First-principles data

Within DFT (r2SCAN), Sc2FeNi4AlB2 (P4/mbm) is found to have a formation energy from the elements of -0.54 eV/atom. Within hybrid DFT (HSE06), Hf4Zr3GeO16 (P-42m) is found to have a formation energy from the elements of -3.36 eV/atom. PmP2O6Br (P43212) was studied in r2SCAN+rVV10, where its formation energy from the elements equals -2.65 eV/atom. Within r2SCAN+rVV10, Ti2Ni4P3 (Pnma) is found to have a formation energy from the elements of -0.93 eV/atom. Within DFT (r2SCAN), MnGaB (C2/m) is found to have a formation energy from the elements of -0.21 eV/atom. TcAg2Zn (P-3m1) was studied in DFT (r2SCAN), where its formation energy from the elements equals 0.02 eV/atom. In2Ta2O5 (Pm) was studied in DFT (r2SCAN), where its formation energy from the elements equals -2.29 eV/atom. Within r2SCAN+rVV10, Ca38Mn7Bi15N15 (P4/mmm) is found to have a formation energy from the elements of -1.12 eV/atom.